DFT results

monoclinic ZrO2 (space group P21/c), Ga on Zr's site next to N on O's site, charge -1, spin 1/2, on the O site with 3 Zr at a mean 2.09 Å, about C1 symmetry, nucleus: Zr with 6 O at 2.04 to 2.27 Å and 1 N at 2.20 Å, 2.2 Å from the atom with the most spin
functional: PBEsol on HSE06 geometries
remark: this charge is never the stable one; the isotropic part lacks core polarization
anisotropic component (A∥ − A_iso)/2 of the ⁹¹Zr hyperfine tensor: -0.97 MHz